[B3LYP-D4/C-PCM] first intermediate of the wet-etch step in which aqueous NH₂O⁻ breaks the Si-Si bond of SiHF₂-SiH₃ (cluster model of silicon), 3 further explicit waters, etchant at 1 mol/L, associative path; at this point: adduct: length of the Si–Si bond to the leaving group = 2.361 Å, length of the new Si-O bond = 1.816 Å, ∠(new bond, bond to LG) = 89 degrees
[B3LYP-D4/C-PCM] first intermediate in the aqueous cleavage of the Si-Si bond of Si(OH)2-Si on an edge of a ten-atom cage cut from silicon and capped with H, as on a (100) face (a cluster model of silicon) by HF2⁻ with NH4⁺, 3 further explicit waters, etchant at 1 mol/L, its parts already together, associative path; at this point: adduct: length of the Si–Si bond to the leaving group = 2.368 Å, length of the new Si-F bond = 1.805 Å, ∠(new bond, bond to LG) = 88 degrees
[B3LYP-D4/C-PCM] the third transition state in the aqueous cleavage of the Si-Si bond of Si(NH2)3-SiH3 (a cluster model of silicon-rich nitride) by HF2⁻, 3 further explicit waters, etchant at 1 mol/L, associative path; at this point: Si-Si breaks: length of the Si–Si bond to the leaving group = 3.192 Å, imaginary frequency magnitude = 133 1/cm
[B3LYP-D4/C-PCM] second saddle point on the aqueous F⁻ cleavage path of the Si-Si bond of SiF₃-SiH₂F (cluster model of silicon), 3 further explicit waters, etchant at 1 mol/L, associative path; at this point: Si-O forms: length of the Si–Si bond to the leaving group = 2.340 Å, imaginary frequency magnitude = 80 1/cm, forming Si–O bond distance = 2.433 Å, attack angle relative to the bond to the leaving group = 70 degrees
[B3LYP-D4/C-PCM] first transition state in the aqueous cleavage of the Si-Si bond of SiF3-SiH3 (a cluster model of silicon) by water (helped by NH3), 3 further explicit waters, etchant at 1 mol/L, associative path; at this point: Si-O forms and 2 H transfers: length of the Si–Si bond to the leaving group = 2.331 Å, imaginary frequency magnitude = 126 1/cm, forming Si–O bond distance = 2.257 Å, attack angle relative to the bond to the leaving group = 83 degrees
[B3LYP-D4/C-PCM] intermediate in the aqueous oxidation of the Si-Si bond of SiF₃-SiH₃ (a cluster model of silicon) by ClO⁻, 3 further explicit waters, etchant at 1 mol/L, multistep oxidation; at this point: adduct: length of the Si–Si bond to the leaving group = 2.347 Å, length of the new Si-O bond = 1.676 Å, ∠(new bond, bond to LG) = 124 degrees
[ωB97X-D3(BJ)] reaction of SiH₃N(CH₃)₂ with Si₂Cl₆ to form SiH₃SiCl₃ and SiCl₃N(CH₃)₂ in the gas phase: Si-Si distance (new bond in the first product) = 2.31 Å, Si-Si Mayer bond order (new bond in the first product) = 0.94, partial charge on the reaction-site silicon of the first product (Hirshfeld) = 0.22 e, Si-N distance (new bond, second product) = 1.68 Å, Mayer bond order of the second product's new silicon–nitrogen bond = 1.27, net charge on Si in the second product from Hirshfeld population analysis = 0.38 e
[B3LYP-D4/C-PCM] second transition state in the aqueous cleavage of the Si-Si bond of SiH(OH)-SiH2 in the ring SiH(OH)(SiH2)5 (a cluster model of amorphous silicon) by water, 3 further explicit waters, in pure water, direct path with no adduct; at this point: 2 H transfers: length of the Si–Si bond to the leaving group = 4.190 Å, imaginary frequency magnitude = 933 1/cm